Q: What does PET-MAD-S 1.6 (machine-learned potential) give for MgSnCS [R3m]?
A: The C44 is 19.29 GPa, the Hill-averaged Poisson ratio is 0.302, the polycrystalline P-wave velocity is 4.836 km s⁻¹, the isotropic aggregate V_S is 2.575 km s⁻¹ and the elastic-constant Debye temperature T_D is 312.8 K.

Task: estimate the MACE-MPA-0 (machine-learned potential) result for NiCoFe2 [P4/mmm, No. 123].
Answer: C44 126.3 GPa